Simulation summary

- metal-insulator-metal stack (amorphous SiO₂, W(110) electrodes, O excess of 1.8 atoms/nm²), Si atom (bonded to 2 O at 1.62 to 1.76 Å and 2 W at 2.36 to 2.85 Å; 1.9 Å into the amorphous SiO2 from the electrode's outer plane) in a stack: PBEsol ΔSCF on r2SCAN geometries (remark: atoms' shifts narrowly missed their lab check; one small model of the interface; the stack has a lower, rebuilt form; the oxide's binding energies are probably too high) binding energy of the silicon 2p core level from the Fermi energy, calibrated using one experimental line 100.82 eV
- Si(001)–SiO₂ interface subjected to a biaxial compression of 1.5%, mean line of the regular Si atoms inside the Si in a stack: HSE06 ΔSCF (remark: one small model of the interface) Si 2p binding energy relative to the Si valence band maximum, calibrated to one measured line 99.18 eV
- HfO2/SiO2 on Si(110), mean line of the regular Si atoms inside the amorphous SiO2 on the channel's upper face in a stack: PBEsol ΔSCF on HSE06 geometries (remark: one small model of the interface; includes this model's interface dipole) Si 2p binding energy relative to the Si valence band maximum, calibrated to one measured line 102.64 eV
- nitrided SiO2 on Si0.75Ge0.25(110) strained to Si, mean line of the regular Si atoms inside the amorphous SiO2 in a stack: r2SCAN ΔSCF on HSE06 geometries (remark: one small model of the interface; includes this model's interface dipole) EB(Si 2p) vs. Si₀.₇₅Ge₀.₂₅ VBM, calibrated on one measured line 103.54 eV